Calculated properties

At the B2GP-PLYP-D3(BJ)//ωB97X-D3(BJ) level, the gas-phase dissociative ionization e⁻ + HCOF → HCO + F⁺ + 2 e⁻ (remark: not checked against measurements) shows a minimum energy thermochemically required for the reaction at 0 K of 22.42 eV.